First-principles data

Compound  System  Functional  Remark  Result
the reaction cyclo[CCCH2CH2CHCHCH2CH]* → cyclo[CCCH2CH2CCHCH2CH]* + H* on Rh(211)  -  optB88-vdW//rev-vdW-DF2  the same calculation in rev-vdW-DF2 missed its lab check  energy barrier for the surface reaction from the adsorbed initial state 0.84 eV
bond scission of adsorbed SiF(CH3)3 that gives Si(CH3)3* and F* on molybdenum (110)  -  rev-vdW-DF2  this method missed its lab check  energy barrier for the surface reaction from the adsorbed initial state 0.63 eV; transition-state energy relative to the gas-phase reactant 0.09 eV
the reaction SiH* → H* + Si* on Ru(0001) precovered with 11.8 F per nm²  1.02 nm² cell  rev-vdW-DF2  this method missed its lab check on clean surfaces' barriers; an adsorbed state may be short-lived; only an estimate, as no saddle converged  energy barrier for the surface reaction from the adsorbed initial state 0.70 eV